Simulation summary

anatase titania, (N(O) + N(O)) complex, charge +1, spin 1/2, about Cs symmetry, nucleus: Ti with 4 O at 1.88 to 1.93 Å and 2 N at 1.93 to 2.09 Å, 2.09 Å from the atom with the most spin by DD-PBE0 on HSE06 geometries (remark: hardly checked against measurements for such a metal; this charge is never the stable one; much of the isotropic part may be the PAW potential's error; the orbital term is left out, and may be large) -> isotropic HFCC of titanium-47 3.97 MHz